Calculated properties

DFT-HSE06 predicts that AsBiISSbTe3 (Pm) has a calculated band gap of 0.93 eV.
DFT-r2SCAN gives AlBaGaLiN2NaO2 (P2/m) a bulk modulus B0 of 100 GPa.
r2SCANh predicts that CN2Sr (C2/m) has a calculated minimum direct band gap of 5.42 eV and a crystal density of 3.21 g/cm3.
rev-vdW-DF2 gives MoSe10Ta4 (P-3m1) a crystal density of 8.34 g/cm3, an energy above the convex hull of competing phases of 50 meV per atom and a total DOS at the Fermi energy of 0.70 per eV per atom.
DFT-r2SCAN gives HfLuN2 (I4_1/amd) a bulk modulus B0 of 237 GPa.
derived from AMSET without the carriers' screening of phonons (r2SCAN's bands fitted to HSE06's, with spin-orbit coupling), and from the phonons' Boltzmann equation (r2SCAN) predicts that BiO4Y (P2/c) has a p-type zT_max at 600 K with κ_lat extrapolated from 300 K of 0.050.
DFT-r2SCAN predicts that Rh3Sn2Sb (P-62m) has a volume per atom of 19.6 A^3/atom.
r2SCAN+D4 gives WO2(SeO3) (P21/c) a ΔEf of -1.62 eV atom⁻¹.
Ziman's formula (on r2SCAN's electron-phonon coupling, with PBEsol's spin-orbit correction) predicts that Os2B (P63/mmc) (spin-orbit: if heavy) has a (1/ρ)(dρ/dT) of the phonon-limited resistivity at 300 K in r2SCAN with any SOC correction of 0.401 % per K.
DFT-r2SCAN predicts that a (100)-oriented surface of Be3CdSe4 (Pmn2_1) has a surface energy σ of 0.38 J/m2.
HSE06+D3 predicts that Br5Ge2Li (Imm2) has a maximum phonon frequency ω_max at Γ (HSE06, no NAC) of 271 1/cm, a HSE06 differential Raman cross section per unit volume of the most intense peak between 150 and 450 cm⁻¹ of 2726.8 10⁻⁹ per cm and steradian, an area of the most intense Raman band in the 150–450 cm⁻¹ range as a percentage of the full-spectrum area (HSE06) of 36 %, a sum of HSE06 scattering efficiencies of all Raman peaks from 150 to 450 cm⁻¹ excluding longitudinal optical phonons of 4464.2 10⁻⁹ per cm and steradian and a dominant Raman peak position (HSE06, 150–450 cm⁻¹ window) of 161 1/cm.
DFT-r2SCAN gives Pr2SnSb4 (Immm) a spectral width of the hyperbolic region of 0.22 eV, a C* (CIE L*C*h) of 3, a CIE L* of 75, a redness (a*) of 3, a CIE b* of -2 and a lowest plasma energy ħω_p over all polarisations of 1.61 eV.